Computed values

Task: estimate the r2SCAN+rVV10 result for C7H4N4O3Zn [P21/c].
Answer: principal EFG component V_zz at the Zn site 5.95 ×10²¹ V/m², electric field gradient asymmetry η at the zinc nucleus 0.76, Zn quadrupolar coupling constant C_Q (absolute value) 17.5 MHz and Zn NQR frequency ν_NQR (highest line) 4.82 MHz